Relaxed structures from a DFT study of the etch step (*C)3Si• + HF(g) → (*C)3SiF + H(g) (the dangling bond taking F from HF) on 4H-SiC(0001), with one H on each top Si atom

They can include metastable forms, forms that only their symmetry keeps from distorting, and reference structures, such as a clean host or a free molecule. Many lattices were held, and may come from another functional. Learned potentials proposed many of the starting structures, and made any amorphous part.

A slab (48 C, 1 F, 24 H and 48 Si atoms, net moment 1 μB), relaxed in r2SCAN+rVV10 with the first 36 atoms held:
121
Lattice="10.6518 0 0 -5.3259 9.2248 0 0 0 25" pbc="T T F"
H 0 0 6
H 5.326 0 6
H 2.663 1.537 6
H 7.989 1.537 6
H 0 3.075 6
H 5.326 3.075 6
H -2.663 4.612 6
H 2.663 4.612 6
H 0 6.15 6
H 5.326 6.15 6
H -2.663 7.687 6
H 2.663 7.687 6
C 0 0 7.098
C 5.326 0 7.098
C 2.663 1.537 7.098
C 7.989 1.537 7.098
C 0 3.075 7.098
C 5.326 3.075 7.098
C -2.663 4.612 7.098
C 2.663 4.612 7.098
C 0 6.15 7.098
C 5.326 6.15 7.098
C -2.663 7.687 7.098
C 2.663 7.687 7.098
Si 3.551 0 7.729
Si 8.877 0 7.729
Si 0.888 1.537 7.729
Si 6.214 1.537 7.729
Si -1.775 3.075 7.729
Si 3.551 3.075 7.729
Si 0.888 4.612 7.729
Si 6.213 4.612 7.729
Si -1.775 6.15 7.729
Si 3.551 6.15 7.729
Si -4.438 7.687 7.729
Si 0.888 7.687 7.729
C 3.551 0 9.617
C 8.877 0 9.617
C 0.888 1.537 9.617
C 6.214 1.538 9.617
C -1.775 3.075 9.617
C 3.55 3.075 9.617
C 0.888 4.612 9.617
C 6.213 4.612 9.617
C -1.775 6.15 9.617
C 3.55 6.15 9.617
C -4.438 7.687 9.617
C 0.888 7.688 9.617
Si 0 0 10.248
Si 5.326 0 10.248
Si 2.663 1.538 10.248
Si 7.989 1.537 10.246
Si 0 3.074 10.246
Si 5.325 3.075 10.246
Si -2.663 4.612 10.245
Si 2.663 4.612 10.248
Si 5.325 6.15 10.246
Si 0 6.151 10.246
Si -2.662 7.688 10.246
Si 2.663 7.687 10.248
C 0 -0.001 12.132
C 5.326 0.001 12.132
C 2.663 1.538 12.132
C 7.99 1.537 12.13
C 0 3.073 12.13
C 5.325 3.076 12.13
C -2.663 4.613 12.131
C 2.662 4.612 12.132
C 5.324 6.149 12.13
C 0 6.151 12.13
C -2.662 7.688 12.131
C 2.663 7.687 12.132
Si 1.775 0 12.768
Si 7.101 0 12.768
Si -0.887 1.537 12.767
Si 4.438 1.537 12.768
Si 1.775 3.075 12.768
Si 7.1 3.073 12.759
Si -0.885 4.613 12.759
Si 4.437 4.612 12.767
Si -3.552 6.153 12.759
Si 1.776 6.15 12.768
Si -0.887 7.688 12.768
Si 4.438 7.688 12.768
C 1.775 0 14.659
C 7.102 0 14.659
C -0.888 1.537 14.659
C 4.438 1.538 14.659
C 1.775 3.075 14.66
C 7.096 3.067 14.657
C -0.879 4.612 14.657
C 4.438 4.612 14.659
C -3.555 6.158 14.657
C 1.775 6.15 14.659
C -0.887 7.688 14.659
C 4.438 7.687 14.659
Si -2.663 4.612 15.221
Si 0 -0.001 15.28
Si 5.326 0.001 15.279
Si 2.663 1.537 15.279
Si 7.991 1.533 15.282
Si 0.002 3.071 15.282
Si 5.321 3.075 15.282
Si 2.662 4.612 15.28
Si 5.321 6.15 15.282
Si 0.002 6.154 15.282
Si -2.661 7.691 15.282
Si 2.663 7.687 15.279
H 0 0.001 16.768
H 5.327 0.002 16.768
H 2.663 1.537 16.768
H 7.989 1.541 16.77
H -0.004 3.076 16.771
H 5.328 3.076 16.77
H 2.663 4.612 16.768
H -0.002 6.148 16.771
H 5.328 6.149 16.77
H -2.664 7.685 16.77
H 2.663 7.687 16.768
H -2.647 4.618 17.65
F -2.641 4.635 18.59

A slab (48 C, 1 F, 24 H and 48 Si atoms, net moment 1 μB), relaxed in r2SCAN+rVV10 with the first 36 atoms held:
121
Lattice="10.6518 0 0 -5.3259 9.2248 0 0 0 25" pbc="T T F"
H 0 0 6
H 5.326 0 6
H 2.663 1.537 6
H 7.989 1.537 6
H 0 3.075 6
H 5.326 3.075 6
H -2.663 4.612 6
H 2.663 4.612 6
H 0 6.15 6
H 5.326 6.15 6
H -2.663 7.687 6
H 2.663 7.687 6
C 0 0 7.098
C 5.326 0 7.098
C 2.663 1.537 7.098
C 7.989 1.537 7.098
C 0 3.075 7.098
C 5.326 3.075 7.098
C -2.663 4.612 7.098
C 2.663 4.612 7.098
C 0 6.15 7.098
C 5.326 6.15 7.098
C -2.663 7.687 7.098
C 2.663 7.687 7.098
Si 3.551 0 7.729
Si 8.877 0 7.729
Si 0.888 1.537 7.729
Si 6.214 1.537 7.729
Si -1.775 3.075 7.729
Si 3.551 3.075 7.729
Si 0.888 4.612 7.729
Si 6.213 4.612 7.729
Si -1.775 6.15 7.729
Si 3.551 6.15 7.729
Si -4.438 7.687 7.729
Si 0.888 7.687 7.729
C 3.551 0 9.615
C 8.876 0 9.617
C 0.888 1.538 9.617
C 6.214 1.537 9.618
C -1.775 3.075 9.618
C 3.552 3.075 9.617
C 0.888 4.612 9.618
C 6.214 4.612 9.618
C -1.775 6.149 9.618
C 3.551 6.15 9.615
C -4.438 7.687 9.616
C 0.887 7.686 9.617
Si 0 0 10.247
Si 5.325 -0.001 10.246
Si 2.664 1.537 10.245
Si 7.989 1.538 10.249
Si 0 3.075 10.249
Si 5.327 3.074 10.249
Si -2.662 4.611 10.249
Si 2.664 4.613 10.246
Si 0 6.149 10.249
Si 5.325 6.15 10.245
Si -2.663 7.688 10.245
Si 2.663 7.686 10.245
C 0 0 12.13
C 5.325 -0.001 12.128
C 2.664 1.537 12.127
C 7.99 1.538 12.136
C -0.001 3.074 12.136
C 5.329 3.074 12.135
C -2.662 4.611 12.137
C 2.664 4.613 12.128
C -0.001 6.147 12.135
C 5.325 6.15 12.128
C -2.662 7.688 12.127
C 2.663 7.686 12.127
Si 1.776 0 12.763
Si -0.886 1.535 12.769
Si 4.439 1.536 12.766
Si 1.779 3.074 12.761
Si 7.101 3.074 12.774
Si -0.886 4.611 12.774
Si 4.438 4.612 12.766
Si 1.776 6.149 12.765
Si -3.553 6.154 12.759
Si -0.887 7.687 12.766
Si 4.438 7.687 12.763
Si 1.774 9.222 12.76
C 1.779 3.074 14.646
C -3.553 6.153 14.647
C 1.774 9.221 14.645
C 1.777 0 14.654
C -0.883 1.53 14.665
C 4.44 1.537 14.658
C 7.104 3.08 14.678
C -0.893 4.612 14.678
C 4.439 4.612 14.658
C 1.775 6.148 14.657
C -0.888 7.687 14.658
C 4.437 7.686 14.654
Si -2.671 4.626 15.248
Si 5.329 0 15.273
Si 2.663 1.539 15.27
Si 7.992 1.532 15.285
Si 0.004 3.07 15.286
Si 5.32 3.075 15.284
Si 2.662 4.609 15.273
Si 0.003 6.154 15.284
Si 5.323 6.151 15.274
Si -2.663 7.69 15.274
Si 2.662 7.688 15.269
Si -5.322 9.217 15.275
H 5.336 0.001 16.763
H 7.908 1.408 16.778
H 2.657 1.542 16.76
H 9.009 2.777 16.756
H 0.141 3.08 16.777
H 5.307 3.07 16.772
H 2.659 4.604 16.763
H 0.014 6.163 16.772
H 5.319 6.161 16.761
H -2.669 7.699 16.762
H 2.661 7.696 16.759
H -5.321 9.215 16.766
F -2.735 4.744 16.853

A slab (48 C, 1 F, 24 H and 48 Si atoms, net moment 1 μB), relaxed in r2SCAN+rVV10 with the first 36 atoms held:
121
Lattice="10.6518 0 0 -5.3259 9.2248 0 0 0 25" pbc="T T F"
H 0 0 6
H 5.326 0 6
H 2.663 1.537 6
H 7.989 1.537 6
H 0 3.075 6
H 5.326 3.075 6
H -2.663 4.612 6
H 2.663 4.612 6
H 0 6.15 6
H 5.326 6.15 6
H -2.663 7.687 6
H 2.663 7.687 6
C 0 0 7.098
C 5.326 0 7.098
C 2.663 1.537 7.098
C 7.989 1.537 7.098
C 0 3.075 7.098
C 5.326 3.075 7.098
C -2.663 4.612 7.098
C 2.663 4.612 7.098
C 0 6.15 7.098
C 5.326 6.15 7.098
C -2.663 7.687 7.098
C 2.663 7.687 7.098
Si 3.551 0 7.729
Si 8.877 0 7.729
Si 0.888 1.537 7.729
Si 6.214 1.537 7.729
Si -1.775 3.075 7.729
Si 3.551 3.075 7.729
Si 0.888 4.612 7.729
Si 6.213 4.612 7.729
Si -1.775 6.15 7.729
Si 3.551 6.15 7.729
Si -4.438 7.687 7.729
Si 0.888 7.687 7.729
C 3.551 0 9.617
C 8.876 0 9.617
C 0.888 1.537 9.617
C 6.214 1.538 9.618
C -1.776 3.075 9.617
C 3.55 3.075 9.617
C 0.887 4.613 9.618
C 6.214 4.612 9.617
C -1.776 6.149 9.617
C 3.55 6.15 9.616
C -4.438 7.687 9.618
C 0.888 7.687 9.617
Si 0 0 10.248
Si 5.326 0 10.249
Si 2.663 1.537 10.247
Si 7.99 1.538 10.247
Si -0.001 3.074 10.246
Si 5.325 3.075 10.247
Si -2.663 4.612 10.248
Si 2.663 4.613 10.248
Si 5.326 6.149 10.247
Si -0.001 6.151 10.247
Si -2.662 7.687 10.247
Si 2.663 7.688 10.247
C 5.326 0 12.134
C 2.663 1.537 12.131
C 7.99 1.538 12.131
C -0.001 3.073 12.131
C 5.325 3.076 12.131
C -2.664 4.613 12.134
C 2.662 4.613 12.132
C 5.325 6.149 12.131
C -0.001 6.151 12.132
C -2.661 7.687 12.131
C 2.663 7.688 12.132
C -5.326 9.224 12.133
Si 7.101 0.001 12.768
Si 4.438 1.538 12.768
Si 9.764 1.536 12.765
Si 1.776 3.075 12.763
Si 7.1 3.074 12.766
Si -0.888 4.613 12.764
Si 4.438 4.613 12.768
Si -3.552 6.151 12.766
Si 1.774 6.15 12.767
Si -0.888 7.687 12.769
Si 4.438 7.687 12.768
Si -3.55 9.224 12.768
C 1.775 0.002 14.66
C 7.101 0 14.66
C -0.889 1.538 14.66
C 4.437 1.538 14.66
C 1.778 3.075 14.655
C 7.097 3.069 14.662
C -0.881 4.612 14.664
C 4.438 4.613 14.661
C -3.555 6.157 14.661
C 1.775 6.152 14.659
C -0.889 7.687 14.662
C 4.436 7.689 14.66
Si 0 -0.001 15.278
Si 5.326 0.001 15.279
Si 2.664 1.537 15.277
Si 7.988 1.536 15.284
Si 0.005 3.072 15.254
Si 5.323 3.074 15.285
Si 2.663 4.615 15.276
Si 7.985 4.613 15.267
Si 0.002 6.154 15.284
Si 5.322 6.152 15.284
Si -2.664 7.69 15.284
Si 2.662 7.688 15.28
H -0.002 0.004 16.768
H 5.326 0.002 16.768
H 2.658 1.543 16.767
H 7.996 1.535 16.773
H 0.036 3.056 16.753
H 5.321 3.074 16.773
H 2.656 4.609 16.766
H 0.003 6.147 16.774
H 5.32 6.153 16.772
H -2.665 7.691 16.773
H 2.661 7.687 16.769
H -0.877 3.516 18.132
F -1.458 3.783 18.804

A slab (48 C, 1 F, 24 H and 48 Si atoms, net moment 1 μB), relaxed in r2SCAN+rVV10 with the first 36 atoms held:
121
Lattice="10.6518 0 0 -5.3259 9.2248 0 0 0 25" pbc="T T F"
H 0 0 6
H 5.326 0 6
H 2.663 1.537 6
H 7.989 1.537 6
H 0 3.075 6
H 5.326 3.075 6
H -2.663 4.612 6
H 2.663 4.612 6
H 0 6.15 6
H 5.326 6.15 6
H -2.663 7.687 6
H 2.663 7.687 6
C 0 0 7.098
C 5.326 0 7.098
C 2.663 1.537 7.098
C 7.989 1.537 7.098
C 0 3.075 7.098
C 5.326 3.075 7.098
C -2.663 4.612 7.098
C 2.663 4.612 7.098
C 0 6.15 7.098
C 5.326 6.15 7.098
C -2.663 7.687 7.098
C 2.663 7.687 7.098
Si 3.551 0 7.729
Si 8.877 0 7.729
Si 0.888 1.537 7.729
Si 6.214 1.537 7.729
Si -1.775 3.075 7.729
Si 3.551 3.075 7.729
Si 0.888 4.612 7.729
Si 6.213 4.612 7.729
Si -1.775 6.15 7.729
Si 3.551 6.15 7.729
Si -4.438 7.687 7.729
Si 0.888 7.687 7.729
C 3.551 0.001 9.617
C 8.877 -0.001 9.617
C 0.888 1.537 9.617
C 6.214 1.538 9.618
C -1.776 3.075 9.617
C 3.55 3.075 9.617
C 0.887 4.612 9.618
C 6.214 4.612 9.617
C -1.776 6.15 9.617
C 3.55 6.15 9.617
C -4.438 7.687 9.618
C 0.888 7.687 9.617
Si 0 0 10.248
Si 5.326 0 10.248
Si 2.663 1.537 10.247
Si 7.99 1.538 10.247
Si -0.001 3.074 10.247
Si 5.326 3.076 10.246
Si -2.663 4.612 10.247
Si 2.663 4.612 10.248
Si 5.326 6.149 10.246
Si -0.001 6.151 10.247
Si -2.662 7.687 10.247
Si 2.663 7.687 10.247
C 0 -0.001 12.133
C 5.326 0 12.132
C 2.662 1.537 12.131
C 7.99 1.537 12.131
C -0.001 3.073 12.131
C 5.325 3.076 12.131
C -2.663 4.613 12.133
C 2.661 4.612 12.133
C 5.325 6.149 12.131
C -0.001 6.151 12.131
C -2.662 7.688 12.131
C 2.663 7.687 12.131
Si 1.775 -0.001 12.767
Si 7.102 0 12.767
Si -0.888 1.537 12.769
Si 4.437 1.537 12.764
Si 1.774 3.075 12.768
Si 7.102 3.074 12.763
Si -0.886 4.612 12.766
Si 4.437 4.614 12.764
Si -3.551 6.151 12.765
Si 1.774 6.15 12.768
Si -0.888 7.687 12.767
Si 4.439 7.687 12.768
C 1.775 0.002 14.659
C 7.102 -0.001 14.657
C -0.888 1.538 14.661
C 4.437 1.536 14.658
C 1.775 3.074 14.66
C 7.098 3.069 14.662
C -0.88 4.613 14.661
C 4.438 4.613 14.66
C -3.554 6.158 14.66
C 1.777 6.151 14.66
C -0.888 7.687 14.66
C 4.437 7.688 14.66
Si 0 0 15.279
Si 2.661 1.538 15.278
Si 7.99 1.532 15.283
Si 0.001 3.073 15.285
Si 5.323 3.074 15.256
Si -2.662 4.616 15.264
Si 2.661 4.612 15.277
Si 0.002 6.152 15.283
Si 5.325 6.152 15.282
Si -2.663 7.691 15.282
Si 2.663 7.688 15.279
Si 0.002 9.224 15.276
H 0.001 -0.001 16.768
H 5.329 0.005 16.766
H 2.666 1.538 16.768
H 7.982 1.528 16.771
H 0.001 3.073 16.774
H 5.301 3.066 16.757
H 2.666 4.611 16.767
H 5.325 6.147 16.772
H 0.003 6.152 16.772
H -2.664 7.694 16.771
H 2.662 7.691 16.768
H 6.406 3.205 18.122
F 7.063 3.338 18.763

A slab (48 C, 1 F, 24 H and 48 Si atoms, net moment 1 μB), relaxed in r2SCAN+rVV10 with the first 36 atoms held:
121
Lattice="10.6518 0 0 -5.3259 9.2248 0 0 0 25" pbc="T T F"
H 0 0 6
H 5.326 0 6
H 2.663 1.537 6
H 7.989 1.537 6
H 0 3.075 6
H 5.326 3.075 6
H -2.663 4.612 6
H 2.663 4.612 6
H 0 6.15 6
H 5.326 6.15 6
H -2.663 7.687 6
H 2.663 7.687 6
C 0 0 7.098
C 5.326 0 7.098
C 2.663 1.537 7.098
C 7.989 1.537 7.098
C 0 3.075 7.098
C 5.326 3.075 7.098
C -2.663 4.612 7.098
C 2.663 4.612 7.098
C 0 6.15 7.098
C 5.326 6.15 7.098
C -2.663 7.687 7.098
C 2.663 7.687 7.098
Si 3.551 0 7.729
Si 8.877 0 7.729
Si 0.888 1.537 7.729
Si 6.214 1.537 7.729
Si -1.775 3.075 7.729
Si 3.551 3.075 7.729
Si 0.888 4.612 7.729
Si 6.213 4.612 7.729
Si -1.775 6.15 7.729
Si 3.551 6.15 7.729
Si -4.438 7.687 7.729
Si 0.888 7.687 7.729
C 3.551 0.001 9.617
C 8.877 0 9.617
C 0.888 1.537 9.617
C 6.214 1.538 9.618
C -1.775 3.075 9.617
C 3.55 3.075 9.617
C 0.887 4.613 9.617
C 6.214 4.613 9.617
C 3.55 6.15 9.617
C -1.775 6.15 9.617
C -4.438 7.687 9.617
C 0.888 7.688 9.617
Si 0 0 10.248
Si 5.326 0.001 10.248
Si 2.663 1.538 10.248
Si 7.989 1.538 10.247
Si 0 3.075 10.246
Si 5.325 3.075 10.247
Si -2.663 4.613 10.246
Si 2.663 4.613 10.248
Si 5.325 6.15 10.246
Si 0 6.151 10.246
Si -2.662 7.688 10.246
Si 2.663 7.688 10.248
C 0 0 12.132
C 5.326 0.001 12.132
C 2.663 1.538 12.132
C 7.99 1.538 12.131
C 0 3.074 12.131
C 5.325 3.076 12.131
C -2.663 4.613 12.132
C 2.662 4.613 12.133
C 5.325 6.15 12.131
C 0 6.152 12.131
C -2.662 7.689 12.131
C 2.663 7.688 12.132
Si 1.776 0.001 12.768
Si 7.101 0.001 12.768
Si -0.887 1.537 12.768
Si 4.438 1.538 12.768
Si 1.775 3.075 12.768
Si 7.1 3.074 12.761
Si -0.885 4.613 12.76
Si 4.437 4.613 12.768
Si -3.552 6.153 12.761
Si 1.775 6.151 12.768
Si -0.887 7.689 12.768
Si 4.438 7.688 12.768
C 1.775 0.002 14.66
C 7.102 0.001 14.66
C -0.888 1.538 14.66
C 4.438 1.538 14.66
C 1.775 3.075 14.66
C 7.097 3.069 14.66
C -0.879 4.613 14.659
C 4.438 4.613 14.66
C -3.555 6.158 14.659
C 1.775 6.152 14.66
C -0.888 7.688 14.66
C 4.438 7.688 14.66
Si -2.663 4.614 15.227
Si 0 0 15.28
Si 5.326 0.002 15.28
Si 2.663 1.539 15.28
Si 7.991 1.534 15.284
Si 0.003 3.072 15.283
Si 5.321 3.075 15.284
Si 2.662 4.614 15.28
Si 0.002 6.155 15.282
Si 5.321 6.151 15.283
Si -2.661 7.693 15.282
Si 2.663 7.689 15.28
H 0 0.001 16.768
H 2.663 1.539 16.769
H 7.991 1.538 16.772
H -0.001 3.075 16.771
H 5.325 3.077 16.772
H 2.662 4.614 16.768
H 5.326 6.149 16.771
H -0.002 6.151 16.771
H -2.662 7.687 16.771
H 2.662 7.688 16.769
H -0.001 9.224 16.768
H 7.944 4.46 17.689
F 7.895 4.29 18.611
